Calculated properties

Within HISS, the (110) surface of Nb-V-Au compound Nb₂VAu [#123] (9.1 Å film) is found to have a work function of 4.2 eV.